| compound | system | theory | remark | result |
|---|---|---|---|---|
| gaseous ReO2F⁺ | doublet, cation of: fluorodioxorhenium | ωB97X-D3(BJ) | - | net Hirshfeld charge on the Re atom 1.25 e; charge on each oxygen atom by Hirshfeld partitioning -0.09 e; net Hirshfeld charge on the F atom -0.07 e; Hirshfeld spin density on Re 0.93; unpaired spin population on each oxygen from Hirshfeld analysis 0.02; Hirshfeld spin density on F 0.03 |
| CH2C(O)CHCCHC adsorbed on the Ru (0001) facet | - | rev-vdW-DF2 | this method missed its lab check | energy of formation from CH4(g), H2O(g) and H2(g) 5.16 eV |
| InN | substitutional F impurity at the N site, defect charge +2, conc. 1E20 cm-3, w/o free-carrier scattering, directional avg. | HSE06 (partly with r2SCAN force constants) + T-matrix and Boltzmann transport | the same calculation in r2SCAN missed its lab check on dopants that give free carriers; the defect's scattering is probably a little low | κ_L (300 K, defect IFC perturbation only) 58.6 W/(m·K) |
| a-InGaZnO4 | O atom (bonded to 1 Ga and 3 Zn; 2.74 Å from the defect) at an O vacancy holding one H (charge +1; as H on metal; the missing O was bonded to 2 In and 2 Zn; nearest metals Zn at 1.9 Å, In at 2.0 Å, In at 2.4 Å, Zn at 2.5 Å and Zn at 3.8 Å) | r²SCAN | not checked against measurements; a learned potential made the glass; without the cell's charged background, about 0.2 eV higher per unit of positive charge; with the core hole its sign may differ | initial-state O 1s core-level binding energy shift relative to the O average in the defect-free film 0.06 eV; defect-induced initial-state shift in the O 1s binding energy of the same atom 0.23 eV |